{"formula": "hydrogen-covered GaN(0001̄)", "case": "reaction Zn(C2H5)2(g) + H* → ZnC2H5* + C2H6(g) (exchange with a surface group; the molecule's C atom bonds to the surface group's H atom, and the rest of the molecule stays on the surface) at a surface N atom, θ(H) = 3/4, in-plane cell area 1.05 nm²", "xc": "HSE06-D3(BJ)//r2SCAN+rVV10", "remark": "not checked against measurements", "precursor-state adsorption energy before reaction (negative = bound) [eV]": -1.41, "E(separated products) − E(separated reactants) [eV]": -0.97, "reaction energy to the adsorbed product state, referenced to the separated reactants, before desorption [eV]": -1.31, "energy of desorption of the gaseous product [eV]": 0.34}
{"formula": "β-silicon nitride", "case": "C_{Si}–Ge_{Si} center, lowest-energy configuration for each charge state", "xc": "HSE", "remark": "the supercell may bias an open shell's anisotropy; not checked against measurements", "lowest principal value of the defect elastic dipole, q = -1, Fermi energy at the valence-band maximum (expansion positive) [eV]": -7.7, "middle eigenvalue of the elastic dipole tensor, charge state -1, EF at the valence band maximum (positive for lattice expansion) [eV]": -3.8, "highest elastic dipole principal value for the defect with charge -1, Fermi level at the top of the valence band (expansion positive) [eV]": 12.8}
{"formula": "one Y interstitial in phosphorus-doped silica glass with one P per eight Si", "case": "+1 charge state, Fermi level at the middle of the gap, averaged over supercells using the most stable site in each", "xc": "DD-PBE0 on r2SCAN geometries", "remark": "not checked against measurements; the glass is a bond-switching model", "dissolution energy with respect to a free Y atom [eV]": -7.96}
{"formula": "clean α-Al₂O₃(0001)", "case": "reaction Al* + GaCl3(g) → [1 Ga in Al's place]* + AlCl3(g) at a top Al atom (originally bonded to 3 O), in-plane supercell area: 1.37 nm2", "xc": "rev-vdW-DF2//r2SCAN+rVV10", "remark": "not checked against measurements", "conversion energy ΔE_conv [eV]": 1.19}